First-principles data

crystal, space group, method, formation energy [eV/atom], experiment
Zr(SO4)2, "P-3m1, No. 164", r2SCAN, -2.04, Zr(SO4)2 (Pnma): formation enthalpy = -2217.1 kJ/mol (298 K)
ReO2N, Cmcm, r²SCAN+rVV10, -0.96, -